Calculated properties

Within AM05, NbCoSi in F-43m is found to have a calculated band gap E_g of 0.8 eV.